Compound & Symmetry & Case & Theory & Result \\
\hline
D019 MoCo3 & - & W dopant on a Mo site, 16.7% W doping & PBEsol+DMFT & largest long-lived d-shell local moment in the paramagnetic state 0.234 Bohr magnetons; largest unscreened (instantaneous) d-shell local moment 1.766 Bohr magnetons \\
Ca1 O8 Ti2 W1 & C2/m & (100) face, film 10.5 angstroms in thickness & PBEsol+DMFT & largest long-lived d-shell local moment in the paramagnetic state 0.000 Bohr magnetons; largest unscreened (instantaneous) d-shell local moment 1.210 Bohr magnetons \\
V4InC2Sb & P-6m2 & Zn substituting for In, 1 in 4 & PBEsol+DMFT & largest long-lived d-shell local moment in the paramagnetic state 0.276 Bohr magnetons; largest unscreened (instantaneous) d-shell local moment 1.825 Bohr magnetons \\
Al3 Pd2 Sc3 Si1 & P31m & Au dopant on a Pd site, 1/12 substitution & PBEsol+DMFT & largest long-lived d-shell local moment in the paramagnetic state 0.019 Bohr magnetons; largest unscreened (instantaneous) d-shell local moment 0.749 Bohr magnetons \\
Au1 Cr1 Pt6 & P4/mmm & Zn dopant on a Pt site (next to 4 Au and 8 Pt), 1/24 substitution & PBEsol+DMFT & largest long-lived d-shell local moment in the paramagnetic state 3.286 Bohr magnetons; largest unscreened (instantaneous) d-shell local moment 3.581 Bohr magnetons \\
Fe1 Pd1 Si2 Y1 & I-4m2 & (100) face, film 9.9 angstroms in thickness & PBEsol+DMFT & largest long-lived d-shell local moment in the paramagnetic state 1.457 Bohr magnetons; largest unscreened (instantaneous) d-shell local moment 2.121 Bohr magnetons; mass enhancement factor 1.918 \\
Ge1 Ir1 Ti1 & P-62m & - & PBEsol+DMFT & largest long-lived d-shell local moment in the paramagnetic state 0.160 Bohr magnetons; largest unscreened (instantaneous) d-shell local moment 1.603 Bohr magnetons; mass enhancement factor 1.151 \\
LaRu2SiAs & I4mm & - & PBEsol+DMFT & largest long-lived d-shell local moment in the paramagnetic state 0.000 Bohr magnetons; largest unscreened (instantaneous) d-shell local moment 1.448 Bohr magnetons; mass enhancement factor 1.079 \\